According to r2SCAN, chalcopyrite In$_{0.5}$Ga$_{0.5}$P [I$\bar{4}$2d, No. 122] (remark: signs depend on the cell's orientation) has a r$_{63}$^el of -2.53 pm/V and a r$_{41}$^el of -2.57 pm/V.
According to r2SCAN and r2SCAN+rVV10, monoclinic Ag1 Ga1 Mg1 Se3 [Cm, No. 8] (remark: signs depend on the cell's orientation) has a r$_{11}$^el of 3.20 pm/V, a r$_{31}$^el of -2.18 pm/V, a r$_{53}$^el of -2.19 pm/V, a r$_{33}$^el of -2.57 pm/V, a r$_{51}$^el of -1.42 pm/V and a r$_{62}$^el of 0.96 pm/V.
At the r2SCAN level, orthorhombic Ag1 P1 S4 Zn1 [Pna2$_1$, No. 33] (remark: signs depend on the cell's orientation) shows a r$_{33}$^el of -2.30 pm/V, a r$_{51}$^el of 1.27 pm/V, a r$_{23}$^el of 0.99 pm/V, a r$_{13}$^el of 1.33 pm/V and a r$_{42}$^el of 1.00 pm/V.
According to r2SCAN, orthorhombic Be1 F4 H4 Li1 N1 [Pna2$_1$, No. 33] (remark: signs depend on the cell's orientation) has a r$_{42}$^el of -0.01 pm/V, a r$_{23}$^el of -0.01 pm/V, a r$_{13}$^el of -0.08 pm/V, a r$_{33}$^el of -0.10 pm/V and a r$_{51}$^el of -0.08 pm/V.
According to r2SCAN, cubic CsClO4 [F-43m] (remark: signs depend on the cell's orientation) has a r$_{41}$^el of 0.30 pm/V.
According to r2SCAN, rhombohedral Ca1 O12 Pd2 Sr7 [R32, No. 155] (remark: signs depend on the cell's orientation) has a r$_{11}$^el of -0.12 pm/V and a r$_{41}$^el of 0.00 pm/V.
According to r2SCAN, tetragonal Ag2 F2 Se1 Sr2 Te1 [P4mm, No. 99] (remark: signs depend on the cell's orientation) has a r$_{13}$^el of -0.32 pm/V, a r$_{33}$^el of -0.46 pm/V and a r$_{51}$^el of -0.41 pm/V.
According to r2SCAN and r2SCAN+rVV10, tetragonal Ba4 O1 P1 Sb1 [I4mm, No. 107] (remark: signs depend on the cell's orientation) has a r$_{33}$^el of -2.50 pm/V, a r$_{51}$^el of 1.09 pm/V and a r$_{13}$^el of 1.05 pm/V.
At the r2SCAN level, tetragonal O6 Sc1 Sn1 Ta1 [P4$_2$nm, No. 102] (remark: signs depend on the cell's orientation) shows a r$_{33}$^el of 0.34 pm/V, a r$_{13}$^el of 0.27 pm/V and a r$_{51}$^el of 0.24 pm/V.
At the r2SCAN level, monoclinic Bi4 O11 V2 [Cm, No. 8] (remark: signs depend on the cell's orientation) shows a r$_{33}$^el of -1.17 pm/V, a r$_{11}$^el of 0.51 pm/V, a r$_{62}$^el of 0.78 pm/V, a r$_{23}$^el of -0.75 pm/V, a r$_{51}$^el of 0.44 pm/V and a r$_{42}$^el of -0.78 pm/V.
At the r2SCAN level, hilgardite-1A (Ca$_2$B$_5$O$_9$Cl·H$_2$O) [P1, No. 1] (remark: signs depend on the cell's orientation) shows a r$_{51}$^el of -0.42 pm/V, a r$_{61}$^el of 0.16 pm/V, a r$_{13}$^el of -0.40 pm/V, a r$_{42}$^el of -0.18 pm/V, a r$_{11}$^el of -0.34 pm/V and a r$_{23}$^el of -0.17 pm/V.
At the r2SCAN and r2SCAN+rVV10 level, rhombohedral ordered ZnTe$_{0.25}$Se$_{0.75}$ [R3m, No. 160] (remark: signs depend on the cell's orientation) shows a r$_{33}$^el of -3.07 pm/V, a r$_{22}$^el of -1.96 pm/V, a r$_{13}$^el of 1.27 pm/V and a r$_{51}$^el of 1.27 pm/V.
At the r2SCAN level, YBiCu2O2S2 [P4mm] (remark: signs depend on the cell's orientation) shows a r$_{51}$^el of -2.68 pm/V, a r$_{13}$^el of -2.40 pm/V and a r$_{33}$^el of 2.74 pm/V.
According to r2SCAN, tetragonal Ag2 Mg1 S4 Si1 [I$\bar{4}$, No. 82] (remark: signs depend on the cell's orientation) has a r$_{41}$^el of -0.58 pm/V, a r$_{63}$^el of -0.54 pm/V, a r$_{51}$^el of 0.34 pm/V and a r$_{13}$^el of 0.32 pm/V.
According to r2SCAN, CsSiB3O7 [Pna21] (remark: signs depend on the cell's orientation) has a r$_{33}$^el of -0.52 pm/V, a r$_{23}$^el of 0.41 pm/V, a r$_{42}$^el of 0.40 pm/V, a r$_{51}$^el of 0.15 pm/V and a r$_{13}$^el of 0.16 pm/V.
At the r2SCAN level, Bi4Ge3O12 [I-43d] (remark: signs depend on the cell's orientation) shows a r$_{41}$^el of -0.42 pm/V.
According to r2SCAN, monoclinic O9 V2 Zn4 [P2$_1$, No. 4] (remark: signs depend on the cell's orientation) has a r$_{61}$^el of 0.07 pm/V, a r$_{63}$^el of -0.27 pm/V, a r$_{22}$^el of -0.03 pm/V, a r$_{52}$^el of -0.26 pm/V, a r$_{12}$^el of 0.07 pm/V and a r$_{41}$^el of -0.26 pm/V.
According to r2SCAN and r2SCAN+rVV10, rhombohedral Ag1 Sc1 Te2 [R3m, No. 160] (remark: signs depend on the cell's orientation) has a r$_{33}$^el of 1.54 pm/V, a r$_{22}$^el of -0.45 pm/V, a r$_{13}$^el of 0.54 pm/V and a r$_{51}$^el of 0.60 pm/V.
At the r2SCAN level, hexagonal Ba1 Ga12 O19 [P6$_3$mc, No. 186] (remark: signs depend on the cell's orientation) shows a r$_{33}$^el of 0.06 pm/V, a r$_{13}$^el of -0.01 pm/V and a r$_{51}$^el of -0.01 pm/V.
At the r2SCAN and r2SCAN+rVV10 level, triclinic As1 Se2 Te1 [P1, No. 1] (remark: signs depend on the cell's orientation) shows a r$_{11}$^el of -4.38 pm/V, a r$_{12}$^el of 0.01 pm/V, a r$_{62}$^el of -3.00 pm/V, a r$_{53}$^el of -0.02 pm/V, a r$_{21}$^el of -2.28 pm/V and a r$_{52}$^el of -0.59 pm/V.
At the r2SCAN and r2SCAN+rVV10 level, In2GeTe4 [I-4] (remark: signs depend on the cell's orientation) shows a r$_{51}$^el of -7.05 pm/V, a r$_{41}$^el of -0.41 pm/V, a r$_{13}$^el of -7.10 pm/V and a r$_{63}$^el of -0.41 pm/V.
According to r2SCAN and r2SCAN+rVV10, defect chalcopyrite CdGa2Te4 [I-4] (remark: signs depend on the cell's orientation) has a r$_{41}$^el of -4.87 pm/V, a r$_{63}$^el of -4.96 pm/V, a r$_{51}$^el of 1.17 pm/V and a r$_{13}$^el of 1.20 pm/V.
According to r2SCAN and r2SCAN+rVV10, orthorhombic Al1 Bi1 Se3 [Ama2, No. 40] (remark: signs depend on the cell's orientation) has a r$_{42}$^el of -1.63 pm/V, a r$_{51}$^el of -0.24 pm/V, a r$_{23}$^el of -2.18 pm/V, a r$_{33}$^el of 1.03 pm/V and a r$_{13}$^el of -0.22 pm/V.
At the r2SCAN level, brownmillerite-type Ca$_2$Al$_2$O$_5$ (remark: signs depend on the cell's orientation) shows a r$_{33}$^el of -0.16 pm/V, a r$_{13}$^el of 0.06 pm/V, a r$_{51}$^el of 0.06 pm/V, a r$_{23}$^el of 0.08 pm/V and a r$_{42}$^el of 0.08 pm/V.
According to r2SCAN and r2SCAN+rVV10, orthorhombic Se2 Sr1 Te1 [Pmn2$_1$, No. 31] (remark: signs depend on the cell's orientation) has a r$_{33}$^el of -6.60 pm/V, a r$_{13}$^el of -3.44 pm/V, a r$_{51}$^el of -4.37 pm/V, a r$_{23}$^el of 0.02 pm/V and a r$_{42}$^el of 0.01 pm/V.
According to r2SCAN, defect chalcopyrite ZnGa$_2$S$_4$ (remark: signs depend on the cell's orientation) has a r$_{41}$^el of -2.09 pm/V, a r$_{63}$^el of -2.13 pm/V, a r$_{51}$^el of 0.07 pm/V and a r$_{13}$^el of 0.08 pm/V.
At the r2SCAN level, rhombohedral Cu3 Se1 Te3 V1 [R3m, No. 160] (remark: signs depend on the cell's orientation) shows a r$_{33}$^el of -0.23 pm/V, a r$_{22}$^el of -1.21 pm/V, a r$_{13}$^el of -0.26 pm/V and a r$_{51}$^el of -0.27 pm/V.
According to r2SCAN, orthorhombic N2 O1 Ti1 Zn2 [Cmc2$_1$, No. 36] (remark: signs depend on the cell's orientation) has a r$_{33}$^el of -2.68 pm/V, a r$_{51}$^el of 1.13 pm/V, a r$_{13}$^el of 0.90 pm/V, a r$_{42}$^el of 0.30 pm/V and a r$_{23}$^el of 0.30 pm/V.
According to r2SCAN, BeGeAs2 [I-42d] (remark: signs depend on the cell's orientation) has a r$_{63}$^el of -1.72 pm/V and a r$_{41}$^el of -1.74 pm/V.
At the r2SCAN and r2SCAN+rVV10 level, YAlSe3 [Pm] (remark: signs depend on the cell's orientation) shows a r$_{11}$^el of -0.15 pm/V, a r$_{31}$^el of 0.32 pm/V, a r$_{21}$^el of -0.02 pm/V, a r$_{13}$^el of 0.52 pm/V, a r$_{51}$^el of 0.46 pm/V and a r$_{33}$^el of -0.90 pm/V.
At the r2SCAN level, Lu2Ge2O7 [P41212] (remark: signs depend on the cell's orientation) shows a r$_{41}$^el of 0.00 pm/V.
According to r2SCAN, tetragonal Ag1 Al1 Se4 Zn2 [I$\bar{4}$2m, No. 121] (remark: signs depend on the cell's orientation) has a r$_{41}$^el of 1.89 pm/V and a r$_{63}$^el of 1.86 pm/V.